Calculated properties

formula	system	theory	remark	E_TS − E_IS, with the reactants adsorbed separately as the initial state [eV]
the reaction CH3C(C)CH2* + O* → CH3C(C)CH* + OH* on Mo(110)	-	RPBE//rev-vdW-DF2	-	1.30
cyclo[CCHCHCHCHCH]_ad + O_ad → cyclo[CCCHCHCHCH]_ad + OH_ad on the (10-11) surface of Ru	-	optB88-vdW//rev-vdW-DF2	the same calculation in rev-vdW-DF2 missed its lab check	1.58
reaction Rh(acac)(CO)2* + O* → Rh(acac)(CO)* + CO2* on Rh(211)	acac: acetylacetonate	r²SCAN+rVV10//rev-vdW-DF2	the same calculation in rev-vdW-DF2 missed its lab check; the path may rise further; only an estimate, as no saddle converged; the slab's lower magnetic state isn't used	1.99